Calculated properties

Ni3PtCuCo2 in P-1 was studied in MACE-MPA-0 (machine-learned potential), where its shear sound speed (polycrystalline) equals 2.866 km/s and its elastic Debye temperature θD equals 417.6 K.